Computed values

aqueous [Zn(C3H2O4)2(H2O)]²⁻ (trigonal bipyramidal, singlet, ligand bound by 4 carboxyl O; ligand, in any protonation state: malonate) was studied in B3LYP-D4/C-PCM with 12 explicit outer waters, where its average Zn–O bond distance for coordinated carboxy groups equals 2.050 angstrom, its d<sub>avg</sub>(Zn–OH₂) equals 2.044 angstrom, its number of hydrogen bonds accepted from the solute by outer-shell water molecules equals 2 and its number of HOH···solute hydrogen bonds from the outer waters equals 9.

Within B3LYP-D4/C-PCM with 12 explicit outer waters, aqueous [Zn(C4H4O6)(H2O)5] (octahedral, singlet, ligand bound by 1 carboxyl O, protonated at alcohol O ×2; ligand, in any protonation state: L-tartrate) is found to have an average Zn–O bond distance for coordinated carboxy groups of 2.147 angstrom, a d<sub>avg</sub>(Zn–OH₂) of 2.132 angstrom, a number of hydrogen bonds accepted from the solute by outer-shell water molecules of 7 and a number of HOH···solute hydrogen bonds from the outer waters of 7.

[Zn(C<sub>4</sub>H<sub>5</sub>NO<sub>4</sub>)(H<sub>2</sub>O)<sub>3</sub>](aq) (octahedral, singlet, ligand bound by 1 amine N and 2 carboxyl O; ligand, in any protonation state: iminodiacetate) was studied in B3LYP-D4/C-PCM with 12 explicit outer waters, where its average Zn–O bond distance for coordinated carboxy groups equals 2.112 angstrom, its average distance from zinc to the coordinated amino nitrogen equals 2.194 angstrom, its d<sub>avg</sub>(Zn–OH₂) equals 2.129 angstrom, its number of hydrogen bonds accepted from the solute by outer-shell water molecules equals 6 and its number of HOH···solute hydrogen bonds from the outer waters equals 5.

aqueous-phase [Zn(C<sub>3</sub>H<sub>3</sub>O<sub>4</sub>)(H<sub>2</sub>O)<sub>5</sub>]+ (octahedral, singlet, ligand bound by 1 carboxyl O, protonated at carboxyl O; ligand, in any protonation state: malonate) was studied in B3LYP-D4/C-PCM with 12 explicit outer waters, where its average Zn–O bond distance for coordinated carboxy groups equals 2.118 angstrom, its d<sub>avg</sub>(Zn–OH₂) equals 2.146 angstrom, its number of hydrogen bonds accepted from the solute by outer-shell water molecules equals 8 and its number of HOH···solute hydrogen bonds from the outer waters equals 8.

[Zn(C<sub>6</sub>H<sub>5</sub>O<sub>7</sub>)(OH)(H<sub>2</sub>O)]²⁻ dissolved in water (trigonal bipyramidal, singlet, ligand bound by 1 alcohol OH and 2 carboxyl O, protonated at coordinated alcohol O; ligand, in any protonation state: citrate) was studied in B3LYP-D4/C-PCM with 12 explicit outer waters, where its average Zn–O bond distance for coordinated carboxy groups equals 2.034 angstrom, its mean bond length from Zn to the ligand's alcohol OH equals 2.199 Å, its average Zn–O(hydroxide) bond length equals 1.940 angstrom, its d<sub>avg</sub>(Zn–OH₂) equals 2.138 angstrom, its number of hydrogen bonds accepted from the solute by outer-shell water molecules equals 2 and its number of HOH···solute hydrogen bonds from the outer waters equals 11.